## cubic RuIr7 (Fm-3m), point defect Mn_Ir (next to 12 Ir), site fraction 1/28
GGA-PBEsol results
substitution energy: -0.49 eV

## orthorhombic MnAlF5 (Cmcm), point defect Fe_Mn, site fraction 1/6
r2SCAN meta-GGA results
substitution energy: 1.65 eV

## SrZn11 (I41/amd), Ga substituting for Zn (site 3 of 3), 1 in 22
GGA-PBEsol results
substitution energy: 0.10 eV

## triclinic Sn2Ge5 (P-1), point defect P_Ge (site 2 of 5), site fraction 1/20
PET-OMat-S (machine-learned potential) results
substitution energy: 0.37 eV

## trigonal Cu2Al3 (P-3m1), point defect Cd_Cu, site fraction 1/12
r²SCAN-L results
substitution energy: 2.09 eV

## D022 VAl3 (I4/mmm), Pt substituting for Al (site 1 of 2), 1 in 27
r2SCAN meta-GGA results
substitution energy: -0.07 eV

## tetragonal In3NP2 (I-4m2), point defect O_P, site fraction 1/10
MACE-MPA-0 (machine-learned potential) results
substitution energy: -2.02 eV

## C54 RuAl2, point defect Tc_Ru, site fraction 1/8
HSE06 hybrid DFT results
remark: doubtful: it includes the strain energy of another functional's geometry
substitution energy: 1.19 eV

## A15 Nb3Ge, point defect Ni_Ge, site fraction 1/8
HSE06 hybrid DFT results
substitution energy: 1.77 eV

## rhombohedral Zr3TiN (R-3m), point defect C_N, site fraction 1/7
GGA-PBEsol results
substitution energy: 2.61 eV

## Ti2Sn (P63/mmc), Ag substituting for Sn, 1 in 12
SG4 results
remark: doubtful: it includes the strain energy of another functional's geometry
substitution energy: 1.75 eV

## zircon-type LuVO4 (I41/amd), H substituting for O, 1 in 24
N12 results
remark: doubtful: it includes the strain energy of another functional's geometry
substitution energy: 4.70 eV

## tetragonal Ti2Ag (I4/mmm), point defect Ru_Ag, site fraction 1/9
GGA-PBEsol results
substitution energy: -0.45 eV

## cubic CaF2 (Fm-3m), point defect Pb_Ca, site fraction 1/16
DFT-LDA results
remark: doubtful: it includes the strain energy of another functional's geometry
substitution energy: 5.20 eV

## tetragonal TiTaIr2 (P4/mmm), point defect Mo_Ta, site fraction 1/8
GGA-PBEsol results
substitution energy: 0.70 eV

## Y2Ir3Rh (R-3m), Au substituting for Rh, 1 in 4
HSE06 hybrid DFT results
remark: doubtful: it includes the strain energy of another functional's geometry
substitution energy: 0.75 eV